rev-vdW-DF2 gives the reaction Ru(dmbd)(CO)3* → Ru(CH3C(CH)C(CH2)CH3)(CO)3* + H* on Ru(0001) precovered with 7.5 O per nm² (1.59 nm² cell, dmbd: 2,3-dimethylbutadiene) (remark: this method missed its lab check on clean surfaces' barriers) a transition-state energy relative to the gas-phase reactant of -1.44 eV.